Crystal	Symmetry	Case	observed	Theory	Remark	Result
Sc2InGa3N6	Cm, no. 8	-	-	DFT (PBE)	-	lattice constant a 9.616 Å; b lattice parameter 4.466 Å; c 6.514 Å; density 5.972 g cm⁻³; average nearest-neighbour interatomic distance 2.037 Å; β (conventional cell) 98.20 degrees
Li4H3O3I	P2_1/m, no. 11	-	-	DFT (PBE)	-	formation enthalpy -1.6 eV/atom
CoAg2Cu	Pmm2, no. 25	-	-	DFT (PBE)	-	calculated E_gap 0.0 eV
L12 Fe3Ga	-	(001) biaxial strain, ε∥ = +1.5%, ε⊥ = 0	-	DFT (PBE)	-	net magnetic moment μ 1.7 Bohr magnetons per atom
Ta6MnCoC8	C2/m, no. 12	biaxial ε∥ = -1%, (100) plane	-	DFT (PBEsol)	-	density of states N(E) averaged over approximately EF ± 0.4 eV 0.480 states/eV per atom; E_strain 3.630 meV per atom; mean in-plane normal stress in the tension-positive convention -5.714 GPa
Pt3Hg	Pm-3m, no. 221	biaxial ε∥ = +0.8%, (111) plane	-	DFT-LDA	-	density of states N(E) averaged over approximately EF ± 0.2 eV 0.940 states/eV per atom; mean carrier speed at the Fermi energy 4.040 10⁵ m/s; E_strain 1.550 meV per atom; mean in-plane normal stress in the tension-positive convention 2.125 GPa
InGa2AlS6	R3, no. 146	-	-	DFT (PBE)	-	formation enthalpy -0.6 eV/atom
GeSi7	R3m, no. 160	-	-	DFT (PBEsol)	-	average volume per atom 20 Å³/atom
CdSiN2	P-6m2, no. 187	fixed ZnSiN2 cell	-	PBE+D3+SOC	-	density of states N(E) averaged over approximately EF ± 0.2 eV 0.351 states/eV per atom; mean carrier speed at the Fermi energy 5.488 10⁵ m/s
L10 AuAg	-	(100) biaxial strain, ε∥ = +1%, ε⊥ = 0	-	DFT (PBE)	-	density of states N(E) averaged over approximately EF ± 0.2 eV 0.251 states/eV per atom; mean carrier speed at the Fermi energy 11.36 10⁵ m/s; E_strain 2.729 meV per atom; mean in-plane normal stress in the tension-positive convention 2.430 GPa
cubic Cs2SnBr6	-	fixed Cs2SnCl6 cell	unstrained Cs2SnBr6 (Fm-3m): highest zone-centre phonon = 222 cm⁻¹ (298 K, nu3 (t1u) mode)	DFT (PBE)	without LO-TO splitting	highest phonon wavenumber at q = 0 (without LO–TO splitting) 204 cm⁻¹
GaAl4Sb5	Cm, no. 8	biaxial ε∥ = +1.2%, (100) plane	-	DFT-LDA	-	mh* (harmonic average over directions) 0.108 m₀
Ca2MnNiO5	Ima2, no. 46	-	-	r2SCAN meta-GGA	-	calculated band gap on the k-point mesh, which may exceed the true gap (0 if below 0.1 eV) 0.00 eV
Ge2STe	Cm	-1.2% uniaxial strain along [100]	-	DFT (PBE)	-	average volume per atom 25 Å³/atom
Nb2CSi	R-3m, no. 166	-	-	r2SCAN meta-GGA	-	density of states N(E) averaged over approximately EF ± 0.2 eV 0.603 states/eV per atom; mean carrier speed at the Fermi energy 4.640 10⁵ m/s
TlGaSeTe	R3m	-	-	PBE+D3(BJ)	-	average volume per atom 30 Å³/atom
ScTaO4	Cmc21	-1.5% uniaxial strain along [010]	-	r2SCAN meta-GGA	-	calculated min. direct gap 4.250 eV
GaP	-	-	shear modulus = 56.5 GPa, Young's modulus = 140 GPa, C11 = 141.2 GPa (zincblende, single crystal, 300 K, n-type, 1-8e16 cm-3), C12 = 62.5 GPa (cubic, single crystal), C44 = 71.6 GPa (cubic, single crystal, 298 K), Poisson's ratio = 0.307 (zincblende)	MACE-MPA-0 (machine-learned potential)	-	arithmetic mean of the Voigt and Reuss shear moduli 41.22 GPa; Hill-averaged Young's modulus 105.6 GPa; C11 120.6 GPa; C12 59.99 GPa; C44 50.64 GPa; νH 0.281
TaWMo2N4	P3m1, no. 156	-	-	PET-OMat-S (machine-learned potential)	-	average volume per atom 10 Å³/atom
SnSi4C5	Cm	-	-	GFN1-xTB (tight binding)	doubtful	mh* (harmonic average over directions) 0.921 m₀
BaSr2Nb3O9	P4/mmm, no. 123	biaxial ε∥ = +1.6%, (110) plane	-	r2SCAN meta-GGA	-	lattice constant a 4.058 Å; c 12.41 Å; density 5.976 g cm⁻³; average nearest-neighbour interatomic distance 2.196 Å; shortest Ba nearest-neighbour distance 2.828 Å; largest Ba–ligand distance in the first coordination shell 2.946 Å
La2Sb	I4/mmm, no. 139	biaxial ε∥ = +0.8%, (001) plane	-	DFT (PBEsol)	-	density of states N(E) averaged over approximately EF ± 0.2 eV 1.351 states/eV per atom; E_strain 1.130 meV per atom; mean in-plane normal stress in the tension-positive convention 0.807 GPa
empressite (AgTe)	-	biaxial ε∥ = -1.2%, (001) plane	-	DFT (PBE)	-	largest Te–ligand distance in the first coordination shell 3.383 Å; strain component in the direction normal to (001) 1.545 %
Ge2SbS2I3	Cmcm, no. 63	-	-	TASK	-	electron band mass 0.26 m₀